Calculations on GaNp3O12Rb2 in C2/m, No. 12 with r2SCAN+U yield a 6d-projected electron count per Np site in the occupied bands of 1.7, an occupied Np 6d band center relative to the valence band maximum of -3.22 eV, a 5f-projected electron count per Np site in the occupied bands of 3.5, an occupied Np 5f band center relative to the valence band maximum of -1.64 eV, a 2p-projected electron count per O site in the occupied bands of 4.5 and an occupied O 2p band center relative to the valence band maximum of -2.17 eV.